Simulation summary

Within r2SCAN meta-GGA, Ba2AgN in No. 160 is found to have a hole mass (harmonic mean over directions) of 0.761 m_e. La2CuSi in No. 225 was studied in optB88-vdW, where its formation energy equals -0.4 eV/atom.